vdW-DF2 gives TiCl4 adsorbed on Pt(111), with a quarter layer of O in fcc hollows (2×2) (coverage 0.94 per nm², intact) (remark: a bond of the surface opens) a shortest bond from adsorbate Ti to surface O of 1.74 Å.